Calculated properties

compound, symmetry, system, functional, mean outward shift of the defect site's first shell of neighbours [Å], largest shift of a host atom [Å]
beta-CdUO4, -, "neutral Cd vacancy (V_{Cd}), cell size N_atoms = 24", DFT (PBEsol), 0.145, 0.160
RhMo2V3, P4/mmm, "neutral vanadium vacancy (Vac_{V}) (next to 4 Mo, 4 Rh and 6 V), cell size N_atoms = 24", r2SCAN meta-GGA, -0.020, 0.095
Al2LaSi2, I4/mmm, "neutral Al vacancy (V_{Al}), cell size N_atoms = 45", r2SCAN meta-GGA, -0.036, 0.073
Ca3Y3AgS8, R-3m, "neutral S vacancy (6-fold site), 30-atom cell", HSE06 hybrid DFT, -0.030, 0.038
Cd6HgS5Se2, R3m, "neutral Se vacancy (next to 1 Cd and 3 Hg), 42-atom cell", HSE06 hybrid DFT, -0.205, 0.802
AlInMg3O6, R3m, "neutral O vacancy (V_{O}) (site 6 of 6), cell size N_atoms = 33", r2SCAN meta-GGA, -0.049, 0.067
SnInPd4Mn2, R-3m, "neutral Sn on the Pd site (Sn_{Pd}) (next to 1 In, 4 Mn and 3 Sn), cell size N_atoms = 32", DFT (PBEsol), 0.101, 0.329
MoWS3Se, Cm, "neutral Mo vacancy (V_{Mo}), cell size N_atoms = 36", r²SCAN+D3(BJ), 0.017, 0.108
Sn6Ta6La, P6/mmm, "neutral Sn vacancy (V_{Sn}) (site 3 of 3), cell size N_atoms = 26", r2SCAN meta-GGA, 0.029, 0.270
Pd8Ge, I4/mmm, "neutral Pd vacancy (V_{Pd}) (next to 2 Ge and 10 Pd), cell size N_atoms = 27", r2SCAN meta-GGA, -0.052, 0.238
Ag2CdGeTe4, I-4, "neutral Cd-on-Ge antisite, 32-atom cell", r2SCAN meta-GGA, 0.172, 0.209
Al3IrSc4, Pmmm, "neutral Al vacancy (V_{Al}) (next to 4 Al, 2 Ir and 8 Sc), cell size N_atoms = 32", r2SCAN meta-GGA, -0.043, 0.138